| crystal | space group | case | functional | remark | isotropic ⁹¹Zr hyperfine coupling a [MHz] |
|---|---|---|---|---|---|
| monoclinic ZrO₂ | P2₁/c | substitutional Ga impurity at the Zr site (Ga_Zr), charge 0, spin 1/2, about C1 symmetry, nucleus: Zr with 7 O at 2.05 to 2.29 Å, 2.29 Å from the atom with the most spin | PBEsol on HSE06 geometries | a lower, rearranged state exists; the isotropic part is numerically unsure by about 3 MHz; the isotropic part lacks core polarization | 7.49 |